Simulation summary

| Crystal | Symmetry | Functional | Average Ti Bader charge [e] | Average Rh Bader charge [e] | Average Ga Bader charge [e] |
|---|---|---|---|---|---|
| Ga1 Rh4 Ti5 | P4/mmm, #123 | r2SCAN | 1.36 | -1.47 | -0.92 |